Simulation summary

quartz-type germanium(IV) oxide, Na interstitial by HSE (remark: a lower state may be missing; a further charge may be stable; this method missed its lab check) → highest stable charge 1 e, lowest stable charge 0.00 e